DFT results

Within PET-MAD-S 1.6 (machine-learned potential), GaAl2P3 [I-4m2] is found to have a shear modulus (VRH average) of 47.92 GPa, an E_Hill of 119.7 GPa, an elastic stiffness constant C11 of 152.7 GPa, an elastic stiffness constant C12 of 27.35 GPa, an elastic stiffness constant C13 of 58.22 GPa and an elastic stiffness constant C33 of 122.6 GPa.
GeSc2Te4 [Cmme] was studied in SevenNet-0 (machine-learned potential), where its shear modulus (VRH average) equals 21.01 GPa, its E_Hill equals 53.61 GPa, its maximum zone-centre phonon frequency ω_max of the modelled cell equals 187.9 cm-1 and its ΔE vs. I-4m2 order equals 6.858 meV per atom.
Within PBE+U, GeSiO4 [F-43m] is found to have a shear modulus (VRH average) of 39.78 GPa, an E_Hill of 108.0 GPa, an elastic stiffness constant C11 of 154.0 GPa, an elastic stiffness constant C12 of 112.0 GPa and an elastic stiffness constant C44 of 61.01 GPa.
Hf3Ge3N8 [R3] was studied in SevenNet-0 (machine-learned potential), where its shear modulus (VRH average) equals 40.05 GPa, its E_Hill equals 110.7 GPa, its elastic stiffness constant C11 equals 198.7 GPa, its elastic stiffness constant C12 equals 117.7 GPa, its elastic stiffness constant C13 equals 136.2 GPa and its elastic stiffness constant C33 equals 254.2 GPa.
In3GaAs3Sb [Amm2] was studied in LDA, where its shear modulus (VRH average) equals 27.47 GPa, its E_Hill equals 70.90 GPa, its VRH Poisson's ratio equals 0.290, its empirically estimated Vickers hardness equals 4.148 GPa, its polycrystalline longitudinal elastic wave velocity v_l equals 4.045 km s⁻¹ and its transverse sound velocity v_t of the polycrystalline aggregate equals 2.198 km s⁻¹.
Zn4InScO7 [P63/mmc] was studied in SevenNet-l3i5 (machine-learned potential), where its shear modulus (VRH average) equals 46.89 GPa, its E_Hill equals 126.1 GPa, its elastic stiffness constant C11 equals 208.9 GPa, its elastic stiffness constant C12 equals 126.0 GPa, its elastic stiffness constant C13 equals 83.56 GPa and its elastic stiffness constant C33 equals 218.4 GPa.
Within LDA, silicon-I is found to have a shear modulus (VRH average) of 61.42 GPa, an E_Hill of 150.9 GPa, an elastic stiffness constant C11 of 154.6 GPa, an elastic stiffness constant C12 of 61.56 GPa and an elastic stiffness constant C44 of 73.98 GPa. Experimentally, it has a shear modulus of 67 GPa (polycrystal, 298 K), a Young's modulus of 170 GPa, a C11 of 167.4 GPa (diamond structure, elastic wave velocity), a C12 of 63.94 GPa (300 K) and a C44 of 80 GPa (cubic, single crystal, 298 K, adiabatic).
NaMgSb [P4/nmm] was studied in PET-OMat-S (machine-learned potential), where its shear modulus (VRH average) equals 14.19 GPa, its E_Hill equals 36.13 GPa, its elastic stiffness constant C11 equals 57.15 GPa, its elastic stiffness constant C12 equals 8.09 GPa, its elastic stiffness constant C13 equals 15.33 GPa and its elastic stiffness constant C33 equals 47.29 GPa.